Calculated properties

According to rev-vdW-DF2//r²SCAN+rVV10, tricarbonyl(trimethylenemethane)ruthenium adsorbed on a full inhibitor layer of butyl(dimethylamino)dimethylsilane (bound by SiMe2(nBu)(NMe2) + H* → SiC6H15* + C2H7N; 2.1 per nm²) on amorphous SiO2 with 4.1 OH per nm² (1.45 nm² cell) (remark: not checked against measurements; one patch of a glass that a learned potential made; the slab has a lower form) has a molecular E_ads, negative for exothermic adsorption of -0.39 eV.